Calculated properties

crystal  system  method  shortest distance from the molecule's Cl to the surface's Ti [Å]  shortest distance from the molecule's Hf to the surface's N [Å]  height of the precursor's Hf above the undisturbed layer's top heavy atom [Å]  net Bader charge of the adsorbed molecule [e]
bare TiN(100) slab  HfCl4 adsorbed on a full inhibitor layer of 3-hexyne (bound by hexyne → C6H9* + ½ H2; 2.8 per nm²), less one molecule per cell,, surface cell area 1.78 nm²  r2SCAN+rVV10  2.51  2.18  -2.3  -0.51